Computed values

At the LDA level, In2Ga3P5 [#160] shows a hole effective mass (harmonic mean over directions) of 0.183 m_0.
According to PBEsol, CdZn3Te4 [#8] (-2.25% (001) biaxial strain) has a hole effective mass (harmonic mean over directions) of 0.182 m_0, a total energy per atom referenced to zero strain of 7.201 meV/atom and an average of the two in-plane principal stresses (tension taken as positive) of -1.695 GPa.
According to PBE, Y2ScInN4 [#160] (-4.5% (0001) biaxial strain, out-of-plane dimension fixed) has a hole effective mass (harmonic mean over directions) of 0.422 m_0, a total energy per atom referenced to zero strain of 80.57 meV/atom and an average of the two in-plane principal stresses (tension taken as positive) of -23.23 GPa.
At the LDA level, InAl3O6 [#148] (R-3-ordered, unlike-pair fraction 50%) (remark: doubtful) shows a hole effective mass (harmonic mean over directions) of 2.012 m_0.
According to PBEsol, Li7TaO6 [#146] (remark: doubtful: the differences between the cells may be largely numerical noise or rounding) has a hole effective mass (harmonic mean over directions) of 1.157 m_0.
At the PBE level, RbK2Mn2F7 [#139] (+1.5% (001) biaxial strain, out-of-plane dimension fixed) (remark: not the ground state; doubtful) shows a hole effective mass (harmonic mean over directions) of 1.305 m_0.
According to optB86b-vdW, Ge2N2O [#9] (ε_[010] = +1%, uniaxial) has a hole effective mass (harmonic mean over directions) of 1.868 m_0.
According to PBE+D3(BJ), AgH4GaO4 [#10] (at 1 GPa) has a hole effective mass (harmonic mean over directions) of 2.422 m_0.